Crystal	Symmetry	Case	Functional	Remark	a$_{iso}$(²⁷Al) [MHz]	²⁷Al dipolar hyperfine coupling b (A$_{∥}$ = a$_{iso}$ + 2b) [MHz]
wurtzite AlN	P6$_{3}$mc, No. 186	nearest-neighbor $\mathrm{C_{N}}$–$\mathrm{Mg_{Al}}$ pair, charge -1, spin 1/2, about C3v symmetry, nucleus: Al with 4 N at 1.88 to 1.90 Å, 4.25 Å from the atom with the most spin, mean of 6 alike	PBEsol on HSE06 geometries	the isotropic part lacks core polarization	1.11	0.51
α-Al$_{2}$O$_{3}$	R$\bar{3}$c, No. 167	nearest-neighbor $\mathrm{Ca_{Al}}$–$\mathrm{H_{i}}$ pair, charge +2, spin 1, about C1 symmetry, nucleus: Al with 6 O at 1.80 to 2.19 Å, 2.19 Å from the atom with the most spin	r2SCAN on HSE06 geometries	the isotropic part lacks core polarization	-9.01	0.15